formula; system; functional; distance between Ni and its nearest N neighbour [Å]; bond-stretching force constant k between Ni and its nearest N neighbor [eV/Å²]; Ni–N distance (2nd to 3rd nearest N atoms) [Å]; bond-stretching force constant between nickel and each of its 2nd to 3rd closest nitrogen atoms [eV/Å²]; distance between Ni and its 4th closest N neighbour [Å]; Ni–N stretching force constant for the 4th nearest N atom [eV/Å²]
wurtzite GaN; point defect Ni_Ga, defect charge -1, spin magnetic moment 2 μB; DFT-r2SCAN; 2.00; 4.8; 2.01; 6.2; 2.02; 5.6
w-AlN; point defect Ni_Al, defect charge -1, spin magnetic moment 2 μB; DFT-r2SCAN; 2.00; 5.1; 2.01; 6.4; 2.03; 5.4